Computed values

| Formula | System | Functional | Remark | Square of the thickness-mode electromechanical coupling factor k$_t$ [%] |
|---|---|---|---|---|
| wurtzite-type GaN with boron substituted on 4.17% of the cation sites | film orientation (0001), +2% biaxial strain, Ga$_{46}$B$_2$N$_{48}$ simulation cell, one quasi-random structure | LDA | not checked against measurements | 2.7 |
| wurtzite-type GaN with lanthanum substituted on 33.3% of the cation sites | film orientation (0001), +2% biaxial strain, Ga$_{32}$La$_{16}$N$_{48}$ simulation cell, one quasi-random structure | r²SCAN | not checked against measurements; functionals disagree widely | 2.8 |